Within LDA, Zr6In2N (Fm-3m) (remark: doubtful: it includes the strain energy of another functional's geometry) is found to have an energy of formation of -0.70 eV per atom.